According to RPA@r2SCAN, MgPd2O3 (Immm) (remark: doubtful: it includes the strain energy of another functional's geometry) has a formation enthalpy of -1.00 eV/atom.
According to vdW-DF2, orthorhombic lithium rhodium oxide Li3RhO4 (Cmmm) (remark: not the ground state) has a formation enthalpy of -1.86 eV/atom.
According to DFT-LDA, orthorhombic Sr2PtZn intermetallic (Amm2) has a formation enthalpy of -0.58 eV/atom.
At the r²SCAN level, tetragonal scandium hafnium tantalum oxide ScHfTaO6 (P42nm) shows a formation enthalpy of -3.56 eV/atom.
At the SevenNet-0 (machine-learned potential) level, Ni3In2Sn (P6/mmm) shows a formation enthalpy of -0.21 eV/atom.
At the r²SCAN level, hexagonal lanthanum iridium germanide LaIrGe (P-6m2) shows a formation enthalpy of -0.87 eV/atom.
At the HSE level, rhombohedral titanium niobium carbide TiNb2C2 (R-3m) (remark: doubtful: it includes the strain energy of another functional's geometry) shows a formation enthalpy of -0.83 eV/atom.
At the GGA-PBEsol level, Mg3Cu4S5Se2 (R3m) shows a formation enthalpy of -0.58 eV/atom.
According to OFR2, cubic iron rhodium cobalt silicide FeRhCoSi (F-43m) has a formation enthalpy of -0.35 eV/atom.
According to OFR2, tetragonal PdAuSn4 intermetallic (P4/mmm) has a formation enthalpy of -0.22 eV/atom.
According to GGA-PBEsol, monoclinic rubidium thorium gold selenide Rb2ThAu2Se4 (C2/m) has a formation enthalpy of -1.04 eV/atom.
At the AM05 level, rhombohedral Be2Zn3S4Te (R3m) (remark: doubtful: it includes the strain energy of another functional's geometry) shows a formation enthalpy of -0.67 eV/atom.